Calculated properties

a-SiO2 (4.1 OH/nm²), reaction C8H11O2Si* + H* → C6H6 + C2H6O2Si* at a full inhibitor layer of trimethoxy(phenyl)silane (bound by SiPh(OMe)3 + H* → SiC8H11O2* + CH4O; 2.1 per nm²), simulation cell cross-section 1.45 nm² by r2SCAN+rVV10 (remark: one patch of a glass that a learned potential made; the slab has a lower form) => d_TS(H–C) of the bond formed in the reaction 1.09 angstrom, d_TS(Si–C) of the bond cleaved in the reaction 2.11 angstrom, d_TS(O–H) of the bond cleaved in the reaction 1.92 angstrom, lower bound on the saddle-point imaginary frequency 116 1/cm, ΔZPE‡ -0.02 eV